1. hexagonal GaN, Fe(Ga)-S(N) pair, charge 0, spin 2, about Cs symmetry, nucleus: Ga with 4 N at 1.90 to 1.97 Å, 3.27 Å from the atom with the most spin, mean of 2 alike: PBEsol on HSE06 geometries (remark: the isotropic part lacks core polarization) isotropic hyperfine parameter a(⁶⁹Ga) 12.5 MHz, Ga-69 dipolar hyperfine constant A_dip (A∥ = A_iso + 2A_dip) 0.84 MHz